Calculated properties

| compound | space group | case | theory | remark | result |
|---|---|---|---|---|---|
| In$_{2}$Al$_{5}$As$_{6}$Sb | Cm, No. 8 | neutral Al antisite on the As site (site 1 of 6), 42-atom host supercell | EV93 | doubtful: the moment doesn't fit the electron count, so bands are partly filled on this k-mesh | net spin magnetisation per cell 1.453 μB; largest on-site spin moment 0.115 μB |
| Pb3SnSe2Te2 | P4mm | neutral Te vacancy (next to 6 Pb), 32-atom cell | rVV10 | doubtful | net spin magnetisation per cell 0.221 μB; largest on-site spin moment 0.032 μB |
| K$_{2}$TiFeO$_{6}$ | P4mm, No. 99 | Nb-for-Ti substitution, 1-in-4 replacement | HISS | - | net spin magnetisation per cell 11 μB; largest on-site spin moment 2.904 μB |
| Ba2Mg2Sb2O | P63/mmc | neutral Sb vacancy, 42-atom cell | r2SCAN meta-GGA | doubtful | net spin magnetisation per cell 0.334 μB; largest on-site spin moment 0.011 μB |
| InCrGaF$_{6}$ | C2, No. 5 | neutral In interstitial, 27-atom host supercell | r2SCAN meta-GGA | - | net spin magnetisation per cell 11 μB; largest on-site spin moment 3.227 μB |
| strontium zinc oxide (SrZnO$_{2}$) | Pna2$_{1}$, No. 33 | N-for-O substitution (site 1 of 2), 1-in-16 replacement | GAM | - | net spin magnetisation per cell 1 μB; largest on-site spin moment 0.601 μB |
| HfSi$_{2}$C$_{3}$ | P3m1, No. 156 | Ta-for-Si substitution (site 3 of 4), 1-in-16 replacement | r2SCAN+rVV10 | - | net spin magnetisation per cell 1 μB |
| BSF | P2$_{1}$/m, No. 11 | neutral B-site vacancy, 24-atom host supercell | TASK | - | net spin magnetisation per cell 0.998 μB; largest on-site spin moment 0.259 μB |
| potassium niobate (KNbO$_{3}$) | Amm2, No. 38 | Se-for-Nb substitution, 1-in-6 replacement | r2SCAN meta-GGA | - | net spin magnetisation per cell 1 μB; largest on-site spin moment 0.229 μB |
| magnesium orthogermanate (Mg$_{2}$GeO$_{4}$) | Fd-3m, No. 227 | Fe-for-Mg substitution, 1-in-16 replacement | AM05+U+SOC | - | net spin magnetisation per cell 3.999 μB; largest on-site spin moment 3.713 μB; magnitude of the largest atomic orbital magnetic moment 0.005 μB |
| BaTl$_{2}$Cr$_{2}$O$_{8}$ | R-3m, No. 166 | neutral Tl-site vacancy, 26-atom host supercell | OFR2 | doubtful | net spin magnetisation per cell 0.123 μB; largest on-site spin moment 0.038 μB |
| thortveitite-type scandium pyrogermanate | - | Pb-for-Sc substitution, 12.5% Pb-doped | r2SCAN+rVV10 | - | net spin magnetisation per cell 1 μB; largest on-site spin moment 0.198 μB |